Simulation summary

r2SCAN gives SrCa₂Ga₂ [C2/m] a magnetization M of 0.05 μB/atom.
r2SCAN predicts that Fr₂NpO₄ [I4/mmm] has a magnetization M of 0.00 μB/atom.
r2SCAN predicts that Na₃NpO₄(OH)₂·2H₂O [P2₁/c] has a magnetization M of 0.00 μB/atom.
r2SCAN gives Ba₂Cu(PO₄)₂ [C2/m] a magnetization M of 0.00 μB/atom.
r2SCAN gives Cs₃NbF₆ [P1̄] a magnetization M of 0.20 μB/atom.
r2SCAN predicts that Sr₂Co₂P₂N [C2/m] has a magnetization M of 0.00 μB/atom.
r2SCAN predicts that NaGd₂RuO₆ [P2₁/c] has a magnetization M of 0.00 μB/atom.
r2SCAN gives Zr₁₀VBi₅ [I422] a magnetization M of 0.00 μB/atom.
r²SCAN+U gives BaLa₃Mn₄O₁₂ [Im3̄m] a magnetization M of 0.75 μB/atom.
r2SCAN gives MnRu3Al2 [Cmmm] a magnetization M of 0.41 μB/atom.
r2SCAN predicts that Y₃Mg₄ [P6₃/m] has a magnetization M of 0.04 μB/atom.
r2SCAN predicts that Mg₃MnRh₄ [Pmmm] has a magnetization M of 0.00 μB/atom.